Computed values

| compound | symmetry | method | remark | net magnetic moment [μB per atom] |
|---|---|---|---|---|
| CoZr$_{7}$O$_{16}$ | P1 | r2SCAN meta-GGA | - | 0.00 |
| As$_{2}$Se$_{3}$ | Pnma | HSE06+D3 | - | 0.00 |
| ScTi2PtN | I4/mcm | r2SCAN meta-GGA | - | 0.00 |
| RaTiO$_{3}$ | R3m | HSE06 hybrid DFT | - | 0.00 |
| ScInTe2 | R-3m | r2SCAN meta-GGA | - | 0.00 |
| MgPd$_{8}$Sb$_{2}$ | P4/mmm | r2SCAN meta-GGA | - | 0.00 |
| CoAl$_{7}$Si$_{8}$O$_{28}$ | P1 | r2SCAN meta-GGA | the magnetic order is undecided | 0.09 |
| NiCrTe$_{4}$ | P2/m | r²SCAN+rVV10 | - | 0.00 |
| Pr6SiN4 | Cmcm | r2SCAN meta-GGA | 4f moments left out; the magnetic order is undecided | 0.08 |
| Y$_{2}$GaSe | Cmcm | r2SCAN meta-GGA | - | 0.00 |
| NbV$_{2}$P | Cmcm | r²SCAN+rVV10 | - | 0.00 |
| Y2ScN3 | C2/m | HSE06 hybrid DFT | - | 0.00 |
| ordered Hf$_{0.2}$Ti$_{0.8}$Te$_{2}$ | P$\bar{3}$m1 | r²SCAN+rVV10 | - | 0.00 |
| Dy3Ag3Sb4 | I-43d | r2SCAN meta-GGA | 4f moments left out | 0.00 |
| Rb3NaNb4(PO4)8 | P1 | HSE06 hybrid DFT | - | 0.00 |
| LiCrTiO$_{4}$ | Imma | r²SCAN+U | - | 0.00 |
| YNb$_{4}$S$_{8}$ | P6$_{3}$/mmc | r2SCAN meta-GGA | the magnetic order is undecided | 0.04 |
| CaBeSi$_{2}$N$_{4}$ | I$\bar{4}$ | r2SCAN meta-GGA | - | 0.00 |
| pyrochlore La$_{2}$Hf$_{2}$O$_{7}$ | - | HSE06 hybrid DFT | - | 0.00 |
| CuAu-ordered InGaP2 | P-4m2 | HSEsol | - | 0.00 |
| Tl2CdCl8 | C2/m | r²SCAN+rVV10 | - | 0.00 |
| La$_{2}$GaGe$_{2}$ | C2/m | r²SCAN+rVV10 | - | 0.00 |
| As3Te4 | R-3m | r²SCAN+rVV10 | - | 0.00 |
| CoGa4 | Im-3m | r2SCAN meta-GGA | - | 0.21 |
| InSbSe | Pnma | r2SCAN meta-GGA | - | 0.00 |
| LiSr$_{2}$ReN$_{4}$ | P2$_{1}$/m | r²SCAN+rVV10 | - | 0.00 |
| Cs2Th3Te6 | C2/m | DFT (PBEsol) | - | 0.00 |
| Sc$_{4}$HfN$_{4}$ | I4/m | r2SCAN meta-GGA | - | 0.00 |
| Ac$_{2}$TlIn | Fm$\bar{3}$m | r2SCAN meta-GGA | - | 0.00 |
| YTh$_{3}$As$_{4}$ | Pm$\bar{3}$m | r2SCAN meta-GGA | - | 0.00 |
| Cu$_{2}$SnSe$_{2}$S | Cmc2$_{1}$ | r2SCAN meta-GGA | - | 0.00 |
| TlPt2S3 | P-3m1 | HSE06 hybrid DFT | - | 0.00 |